First-principles data

r²SCAN+rVV10 run on C16H12O3 (space group #4) finished: energy spacing of the two uppermost valence bands = 0.03 eV
r²SCAN+rVV10 run on RbK2AlP2 (space group #72) finished: energy spacing of the two uppermost valence bands = 0.36 eV
r²SCAN+rVV10 run on KCaBr3 (space group #63) finished: energy spacing of the two uppermost valence bands = 0.00 eV
r2SCAN meta-GGA run on MgHfO3 (space group #63) finished: energy spacing of the two uppermost valence bands = 0.22 eV
r2SCAN meta-GGA run on trolleite (Al4(PO4)3(OH)3) finished: energy spacing of the two uppermost valence bands = 0.00 eV
r2SCAN meta-GGA run on CoS2 (space group #62) finished: energy spacing of the two uppermost valence bands = 0.00 eV
r2SCAN meta-GGA run on BaBi2Al2O7 (space group #155) finished: energy spacing of the two uppermost valence bands = 0.00 eV
r2SCAN meta-GGA run on LiSr3TaO6 (space group #167) finished: energy spacing of the two uppermost valence bands = 0.00 eV
r²SCAN+rVV10 run on RbAuTe (space group #51) finished: energy spacing of the two uppermost valence bands = 0.30 eV
r²SCAN+rVV10 run on C7H10ClN (space group #29) finished: energy spacing of the two uppermost valence bands = 0.00 eV
r²SCAN+rVV10 run on KLiHgSe2 (space group #12) finished: energy spacing of the two uppermost valence bands = 0.00 eV
r²SCAN+rVV10 run on Cs2AgIrCl6 (space group #225) finished: energy spacing of the two uppermost valence bands = 0.00 eV
r2SCAN meta-GGA run on MgTeO4 (space group #60) finished: energy spacing of the two uppermost valence bands = 0.00 eV
r²SCAN+rVV10 run on BrCl (space group Cmcm) finished: energy spacing of the two uppermost valence bands = 0.98 eV
r2SCAN meta-GGA run on La(OH)S (space group #11) finished: energy spacing of the two uppermost valence bands = 0.11 eV
r2SCAN meta-GGA run on PbTi(BO3)2 (space group #148) finished: energy spacing of the two uppermost valence bands = 0.81 eV